DFT results

Hf3Pd4 (R-3), manganese at the hafnium position, 1 out of 12 / r²SCAN / electronic density of states near the Fermi level (within about 0.4 eV) 0.572 states/eV per atom / spin polarization near the Fermi level 0.72 % / total spin magnetic moment of the cell 4.045 μ_B / maximum site-projected spin moment 4.234 μ_B
CrSnO2 (P63/mmc), neutral Sn vacancy, 32-atom cell / PBEsol (remark: doubtful) / electronic density of states near the Fermi level (within about 0.4 eV) 0.342 states/eV per atom / spin polarization near the Fermi level 64.51 %
Cu6ScSi2 (P4/mmm) / HSE06 / electronic density of states near the Fermi level (within about 0.4 eV) 0.278 states/eV per atom
Pd12In3Sn (P4/mmm) / PBEsol / electronic density of states near the Fermi level (within about 0.4 eV) 0.718 states/eV per atom